DFT results

When an O atom in an interstitial site of the asymmetric 86° (8 -9 1 5)/(4 -3 -1 -15) GB in hcp Ru (site ranked 3 of 143 from the most stable by a learned potential, 0.97 solute atoms per nm²) is calculated with RPBE (remark: not checked against measurements), the ΔE_seg (reference: solute at its most stable site in bulk Ru, negative = favourable) is -1.96 eV.